{"compound": "Na5PS", "space_group": "P4/mmm", "method": "SOGGA", "remark": "without LO-TO splitting", "highest phonon wavenumber at q = 0 (without LO–TO splitting) [cm-1]": 240}
{"compound": "MgOSc3", "space_group": "Pm-3m", "method": "vdW-DF-C09", "remark": "without LO-TO splitting", "highest phonon wavenumber at q = 0 (without LO–TO splitting) [cm-1]": 427}
{"compound": "AgClSSr", "space_group": "P4/nmm", "method": "DFT (r2SCAN)", "remark": "without LO-TO splitting", "highest phonon wavenumber at q = 0 (without LO–TO splitting) [cm-1]": 272}
{"compound": "ThTeF2", "space_group": "Pmmn", "system": "-0.8% uniaxial strain along [001]", "method": "hybrid DFT (HSE06)", "remark": "without LO-TO splitting", "highest phonon wavenumber at q = 0 (without LO–TO splitting) [cm-1]": 385}
{"compound": "GaIn3N2PSb", "space_group": "Cm", "method": "DFT (r2SCAN)", "remark": "without LO-TO splitting", "highest phonon wavenumber at q = 0 (without LO–TO splitting) [cm-1]": 538}
{"compound": "Cs2F4Sr", "space_group": "I4/mmm", "system": "(001) biaxial strain, ε = -1%", "method": "PET-OMAD-S+D3(BJ) (machine-learned potential)", "remark": "without LO-TO splitting", "highest phonon wavenumber at q = 0 (without LO–TO splitting) [cm-1]": 414}
{"compound": "Ga5Al3TeSe7", "space_group": "P3m1", "system": "-2.25% biaxial strain in the (0001) plane", "method": "PET-OMat-S+D3(BJ) (machine-learned potential)", "remark": "without LO-TO splitting", "highest phonon wavenumber at q = 0 (without LO–TO splitting) [cm-1]": 460}
{"compound": "BaHKO", "space_group": "P4/nmm", "method": "DFT (PBEsol)", "remark": "without LO-TO splitting", "highest phonon wavenumber at q = 0 (without LO–TO splitting) [cm-1]": 941}
{"compound": "Ga2Se2Te", "space_group": "R-3m", "system": "(0001) biaxial strain, ε = +1%", "method": "rVV10", "remark": "without LO-TO splitting", "highest phonon wavenumber at q = 0 (without LO–TO splitting) [cm-1]": 208}
{"compound": "N2VY", "space_group": "R-3m", "method": "DFT (PBEsol)", "remark": "without LO-TO splitting", "highest phonon wavenumber at q = 0 (without LO–TO splitting) [cm-1]": 598}
{"compound": "AsAuBa2", "space_group": "R-3m", "method": "DFT (PBEsol)", "remark": "without LO-TO splitting", "highest phonon wavenumber at q = 0 (without LO–TO splitting) [cm-1]": 122}
{"compound": "Cl2SSr2", "space_group": "R-3m", "method": "PET-OMAD-S+D3(BJ) (machine-learned potential)", "remark": "without LO-TO splitting", "highest phonon wavenumber at q = 0 (without LO–TO splitting) [cm-1]": 240}